First-principles data

Task: estimate the r2SCAN result for MnSc2S4 in Fd-3m (for T = 600 K).
Answer: frequency ω at which the normalized cumulative κL reaches 50% 49 cm⁻¹ and frequency ω at which the normalized cumulative κL reaches 90% 150 cm⁻¹

Q: What does r2SCAN+U give for Ruddlesden-Popper K3Ni2F7 (for T = 300 K)?
A: The frequency ω at which the normalized cumulative κL reaches 50% is 70 cm⁻¹ and the frequency ω at which the normalized cumulative κL reaches 90% is 249 cm⁻¹.

Q: What does r2SCAN+U give for CaY3Mn4O12 in Pm (for T = 300 K)?
A: The frequency ω at which the normalized cumulative κL reaches 50% is 76 cm⁻¹ and the frequency ω at which the normalized cumulative κL reaches 90% is 262 cm⁻¹.

Task: estimate the r2SCAN result for ilmenite-type ZnSnO3 in R-3 (at 600 K).
Answer: frequency ω at which the normalized cumulative κL reaches 50% 62 cm⁻¹ and frequency ω at which the normalized cumulative κL reaches 90% 194 cm⁻¹

Task: estimate the r2SCAN result for RuOF3 in P2_12_12_1 (for T = 600 K).
Answer: frequency ω at which the normalized cumulative κL reaches 50% 56 cm⁻¹ and frequency ω at which the normalized cumulative κL reaches 90% 274 cm⁻¹

Q: What does r2SCAN+U give for ZnCoGeO4 in P4_122 (for T = 300 K)?
A: The frequency ω at which the normalized cumulative κL reaches 50% is 64 cm⁻¹ and the frequency ω at which the normalized cumulative κL reaches 90% is 118 cm⁻¹.

Task: estimate the r2SCAN+U result for alpha-ferric oxide (for T = 300 K).
Answer: frequency ω at which the normalized cumulative κL reaches 50% 84 cm⁻¹ and frequency ω at which the normalized cumulative κL reaches 90% 231 cm⁻¹

Task: estimate the r2SCAN+rVV10 result for BaTeSe in Cc (at 300 K).
Answer: frequency ω at which the normalized cumulative κL reaches 50% 25 cm⁻¹ and frequency ω at which the normalized cumulative κL reaches 90% 72 cm⁻¹

Task: estimate the r2SCAN result for PbO2 in Pnma (at 300 K).
Answer: frequency ω at which the normalized cumulative κL reaches 50% 55 cm⁻¹ and frequency ω at which the normalized cumulative κL reaches 90% 295 cm⁻¹

Q: What does r2SCAN give for LaCdSbO in P4/nmm (for T = 300 K)?
A: The frequency ω at which the normalized cumulative κL reaches 50% is 35 cm⁻¹ and the frequency ω at which the normalized cumulative κL reaches 90% is 270 cm⁻¹.

Task: estimate the r2SCAN result for BiRhSe in P2_13 (for T = 600 K).
Answer: frequency ω at which the normalized cumulative κL reaches 50% 49 cm⁻¹ and frequency ω at which the normalized cumulative κL reaches 90% 93 cm⁻¹

Q: What does r2SCAN give for calcium ferrite-type MgAl2O4 in Pnma (at 600 K)?
A: The frequency ω at which the normalized cumulative κL reaches 50% is 163 cm⁻¹ and the frequency ω at which the normalized cumulative κL reaches 90% is 462 cm⁻¹.